{"compound": "bare Ru(0001) surface", "system": "reaction Ru(EtCp)(dmpd) → C14H19Ru* + H* (by C-H scission; Ru(EtCp)(dmpd) = (2,4-dimethylpentadienyl)(ethylcyclopentadienyl)ruthenium) at a full inhibitor layer of trimethoxy(propyl)silane (bound by Si(nPr)(OMe)3 → SiC6H15O3* + ½ H2; 1.9 per nm²), A = 1.57 nm² per cell", "method": "r2SCAN+rVV10", "remark": "not checked against measurements; an unconfirmed saddle", "saddle-point energy relative to the isolated reactants [eV]": 1.17, "activation energy E_a referenced to the adsorbed state [eV]": 1.93, "ΔE_TS = E_TS(with inhibitor) − E_TS(without inhibitor), best site on each surface [eV]": 2.82}
{"compound": "NbCl(ads) + H(ads) → Nb(ads) + HCl(ads) on Si-terminated NbSi₂(101̄2)", "method": "RPBE//rev-vdW-DF2", "E_a relative to separately adsorbed reactants [eV]": 2.78}
{"compound": "isolated neutral Sc–Au atom pair", "system": "head-on approach along the lowest potential curve found, at the stated c.m. energy", "method": "scalar-relativistic ωB97M-V", "remark": "not checked against measurements", "distance of closest approach r_0 at E = 1000 eV [angstrom]": 0.637, "distance of closest approach r_0 at E = 3000 eV [angstrom]": 0.4523}
{"compound": "zinc-blende gallium antimonide", "system": "Ti incorporated on the Ga sublattice", "method": "DFT-HSE06", "remark": "an unsure finite-size correction; this method missed its lab check on levels", "zero-phonon transition energy for hole capture by the q = -1 defect [eV]": 0.52}
{"compound": "a-SiO₂", "system": "reaction Si-O + NH3 → Si-NH2 + H-O of one molecule with one Si-O bond, single typical site: bond length 1.63 Å, Si under attack with 4 O neighbors, departing O with 2 Si neighbors and a bond angle of 126°", "method": "rev-vdW-DF2 on r2SCAN+rVV10 geometries", "remark": "barely checked against measurements; a learned potential made the glass; probably about 0.2 eV too low, to judge by coupled cluster on molecules", "E(TS) − E(free molecule) − E(empty glass) [eV]": 1.55}
{"compound": "Ce-substituted Pca2₁ Hf₀.₅Zr₀.₅O₂, 6.25% of cation sites", "system": "(001) layer under equibiaxial strain of +2%, one Hf₁₅Zr₁₅Ce₂O₆₄ special quasi-random cell, domain-wall-free switching through Pbcm with oxygen displaced across the cation layers", "method": "r2SCAN+rVV10", "mean anion displacement relative to the cations [angstrom]": 0.745, "path-averaged effective charge of an anion [e]": -2.10}
{"compound": "CHCC(O)CHC(ads) → CCHCO(ads) + CHC(ads) on Ir(211)", "method": "optB88-vdW//rev-vdW-DF2", "remark": "not checked against measurements", "reaction energy for separately adsorbed reactants and products [eV]": -0.62}
{"compound": "initially bare Pt(111), after adsorbing 11.2 Br per nm²", "system": "removal of one surface atom as PtBr4(g), 0.80 nm² cell", "method": "RPBE//r2SCAN+rVV10", "remark": "not checked against measurements; a rebuilt layer, which a real surface needn't reach; an upper bound; r2SCAN+rVV10's magnetism here may be an artefact", "energy of removal at the most favourable site found, using surface ligands where any are needed [eV]": 0.84}
{"compound": "a-InGaZnO₄ (cooling rate 3 K/ps)", "system": "Zn atom (bonded to 4 O; 2.42 Å from the defect) (the higher in shift of 2 such) at interstitial H (charge +1; as a hydroxyl; nearest metals In at 2.3 Å, Zn at 2.4 Å, Zn at 2.4 Å, Ga at 2.7 Å and In at 2.8 Å)", "method": "DFT-r2SCAN", "remark": "not checked against measurements; a learned potential made the glass; includes a lasting rearrangement of the glass; without the cell's charged background, about 0.2 eV higher per unit of positive charge; with the core hole its sign may differ", "initial-state Zn 1s binding energy relative to the average for zinc in the defect-free film [eV]": 0.29, "defect-induced initial-state shift in the Zn 1s binding energy of the same atom [eV]": 0.18}
{"compound": "NbS3-HP", "space_group": "P21/m", "system": "r2SCAN structure, axes b < a < c", "method": "HSE06 + Boltzmann transport with a constant relaxation time", "remark": "the same calculation in r2SCAN missed its lab check on Hall coefficients for a constant mean free path; without dispersion, so weakly bound layers or chains may lie too far apart; a component's sign depends on the scattering that is assumed; so anisotropic that a polycrystal's value can lie far from the mean; numerically unsure, as it hardly conducts in one direction", "directionally averaged low-field Hall coefficient R_0 at T = 295 K [×10⁻¹⁰ m³/C]": -44.0}
{"compound": "H-passivated Si(001)-(2×1) with +3.0% biaxial in-plane strain", "system": "reaction SiH4(g) + H* → SiH3* + H2(g) (exchange with a surface group; the molecule's Si atom gives one of its own H atoms to the leaving group, and takes the surface's) at a surface Si atom, A = 2.51 nm² per surface cell", "method": "transition-state theory on HSE06-D3(BJ)//r2SCAN+rVV10", "remark": "not checked against measurements", "log rate (base 10, s⁻¹ per free site) with the gas at 1 Torr as the initial state, at 400 °C": -10.6, "log rate (base 10, s⁻¹ per free site) with the gas at 1 Torr as the initial state, at 600 °C": -7.0, "log rate (base 10, s⁻¹ per free site) with the gas at 1 Torr as the initial state, at 800 °C": -4.7, "log rate (base 10, s⁻¹ per free site) with the gas at 1 Torr as the initial state, at 1000 °C": -3.1, "log10 of the surface reaction rate constant in s⁻¹, starting from the adsorbed state, at 400 °C": -3.9, "log10 of the surface reaction rate constant in s⁻¹, starting from the adsorbed state, at 600 °C": 0.0}
{"compound": "reaction TiHCpCl2* + H* → TiCpCl2* + H2* on Al-terminated γ-TiAl(110)", "method": "harmonic transition-state theory on RPBE//rev-vdW-DF2", "remark": "may include the slab's own magnetism; only an estimate, as no saddle converged", "log10 of the site-normalized forward rate constant in s⁻¹ at unit coverages, 200 °C": 2.5, "log10 of the site-normalized forward rate constant in s⁻¹ at unit coverages, 300 °C": 4.3, "log10 of the site-normalized forward rate constant in s⁻¹ at unit coverages, 400 °C": 5.7, "log₁₀(k_−1/s⁻¹), reverse step, per site with θ = 1 for each reacting adsorbate, T = 300 °C": 6.0}